Calculated properties

The Mg_Al–Sr_La complex in rhombohedral perovskite AlLaO3 (ground-state structure at each charge state q) was studied in HSE06 (remark: rough, as the host's stress is far from linear; the pair may not be bound; not checked against measurements), where its transition level above the valence band top at a hydrostatic volume change of -1.5% (0/-2) equals 0.498 eV, its transition level above the valence band top at a hydrostatic volume change of +1.5% (0/-2) equals 0.576 eV, its transition level above the valence band top at +2% biaxial strain in the (001) plane (0/-2) equals 0.605 eV, its transition level above the valence band top at -1% strain under uniaxial stress along [100] in the most favourable orientation (0/-2) equals 0.443 eV and its transition level above the valence band top at +1% strain under uniaxial stress along [100] in the most favourable orientation (0/-2) equals 0.510 eV.

An F atom (in F5Mo; bonded to Mo; F-Mo 1.82 Å) of reacted MoF6 (split into F5Mo (on O and W) and F (on W)) on W(110), with half a layer of O in threefold hollows (2×1) (coverage 0.88 per nm²) was studied in PBEsol ΔSCF on r2SCAN+rVV10 geometries (remark: not checked against measurements; other products may be lower), where its core-level F 1s binding-energy shift (relative to F bonded to Mo in gaseous MoF6, after adding the adsorbate-free surface's work function) equals -3.45 eV.